First-principles data

DFT (LDA) run on magnesium orthogermanate (Mg2GeO4) in Pbam, #55, (010)-oriented surface, 4.5 Å film finished: ionization potential = 5.80 eV
r²SCAN+rVV10+SOC run on Pb4CdS5 in I4, #79, (110)-oriented surface, 12.9 Å film finished: ionization potential = 4.75 eV
DFT (LDA) run on Be3N2 in P63/mmc, (10-10) surface, 7.4 Å film finished: ionization potential = 4.98 eV
r²SCAN+D3(BJ) run on YNbN2O in Pmc2_1, #26, (010)-oriented surface, 6.2 Å film finished: ionization potential = 5.48 eV
DFT-r2SCAN run on Ga2BAs3 in I-4m2, (100) surface, 3.8 Å film finished: ionization potential = 5.05 eV
DFT-r2SCAN run on Cs2RuO2Cl4 in I4/mmm, #139, (101)-oriented surface, 11.6 Å film finished: ionization potential = 6.35 eV
MS-PBEl run on Pb2CdO2I2, free-standing 2D crystal finished: ionization potential = 5.66 eV
DFT (LDA) run on mercury selenide (HgSe) in Pmn2_1, #31, (100)-oriented surface, 7.9 Å film (remark: doubtful: a label or description may not fit the structure that was computed) finished: ionization potential = 5.24 eV [expt.: HgSe (F-43m): ionisation energy = 5.8 eV (photoelectric threshold)]